Simulation summary

PBE gives Zr₂Ag [I4/mmm] (+1% uniaxial strain parallel to [100]) a density of states within about 0.2 eV of the Fermi energy of 0.608 states/eV per atom, an average vF of 4.060 10⁵ m/s, an E_strain of 0.441 meV atom⁻¹ and a σ (uniaxial, tension positive) of 0.853 GPa.
r2SCAN predicts that SiC [Pmma] (fixed GeC cell) has a density of states within about 0.2 eV of the Fermi energy of 0.132 states/eV per atom.
PBE predicts that PbVN₂ [R3̄m] (remark: doubtful) has a density of states within about 0.2 eV of the Fermi energy of 0.313 states/eV per atom.
LDA gives MoC2 [P6222] a density of states within about 0.2 eV of the Fermi energy of 0.359 states/eV per atom.